orthorhombic diindium pentatelluride (In₂Te₅) (No. 36), freestanding sheet, 2 monolayers by r2SCAN+D4 => EA 3.98 eV
orthorhombic ordered In₀.₄Al₀.₆P (No. 44), (100) facet, 8.0 Å thin film by HSE06@PBE => EA 3.92 eV
orthorhombic titanium dioxide (TiO₂) (No. 62), (001) facet, 13.5 Å thin film by PBEsol+U => EA 3.14 eV [measured: TiO2 (rutile, P42/mnm): electron affinity 4 eV (single crystal, vacuum-reduced n-type, derived using Au work function 4.9 eV, Au Schottky barrier height)]
Mg5CdO6 (C2/m), (100) surface, 9.2 Å film by LDA => EA 3.91 eV
monoclinic magnesium metasilicate (MgSiO₃) (No. 12), (001) facet, 16.7 Å thin film by PBE => EA 3.35 eV
In2NP (P3m1), (11-20) surface, 5.8 Å film by PBE => EA 4.62 eV
chalcopyrite AgGaS2 (I-42d), (110) surface, 6.0 Å film by revPBE => EA 4.00 eV
gallium(II) sulfide (GaS), Ga-site Pb (Pb_{Ga}) in a sheet, 1-in-18 replacement by PBE (remark: doubtful) => EA 4.40 eV
rock salt cesium chloride (No. 225), (001) facet, 3.4 Å thin film by PBE+D3(BJ) => EA 0.95 eV
GaAl4As5 (I-4), (100) surface, 18.0 Å film by HSE06 => EA 4.15 eV
trigonal SrAlSnH (No. 156), (112̄0) facet, 6.7 Å thin film by r²SCAN => EA 3.81 eV
rhombohedral BAlAsSb (No. 160), (112̄0) facet, 3.8 Å thin film by HSEsol => EA 3.82 eV